| Formula | Space group | System | Functional | Result |
|---|---|---|---|---|
| IrRhNi2Al4 | - | (11-20)-cut slab, ~8 Å thick ({110} of the parent cubic lattice), outermost Al replaced by Ga | r2SCAN | density of electronic states g(E) within roughly 0.2 eV on either side of the Fermi level 0.402 states/eV per atom |
| YScMn2CSi2 | Cm, No. 8 | - | optB88-vdW | density of electronic states g(E) within roughly 0.2 eV on either side of the Fermi level 0.627 states/eV per atom; spin polarization near the Fermi level 22.64 %; maximum local spin moment 0.990 μB |
| Sr4Mg3Al | P4/mmm, No. 123 | (110) surface plane, 5.7 Å thick film | r2SCAN | density of electronic states g(E) within roughly 0.2 eV on either side of the Fermi level 0.867 states/eV per atom |
| WAl | - | (001)-cut slab, ~12 Å thick ({100} of the parent cubic lattice), outermost Al replaced by Si | optB86b-vdW | density of electronic states g(E) within roughly 0.2 eV on either side of the Fermi level 0.411 states/eV per atom |
| Pt2Ni | I41/amd, No. 141 | (001) surface plane, 5.7 Å thick film | PBEsol | density of electronic states g(E) within roughly 0.2 eV on either side of the Fermi level 1.622 states/eV per atom; spin polarization near the Fermi level -31.82 %; maximum local spin moment 0.897 μB |
| HfAs | Cmcm, No. 63 | (110) surface plane, 10.0 Å thick film | MS0 | density of electronic states g(E) within roughly 0.2 eV on either side of the Fermi level 0.493 states/eV per atom |
| Cr2CoGe | F-43m, No. 216 | - | r2SCAN | density of electronic states g(E) within roughly 0.2 eV on either side of the Fermi level 0.541 states/eV per atom; Fermi velocity averaged over the Fermi surface 1.832 10⁵ m/s; spin polarization near the Fermi level 99.14 %; maximum local spin moment 3.170 μB |
| SrAu3Si2 | C2/m, No. 12 | (100) surface plane, 21.9 Å thick film | r2SCAN | density of electronic states g(E) within roughly 0.2 eV on either side of the Fermi level 0.308 states/eV per atom |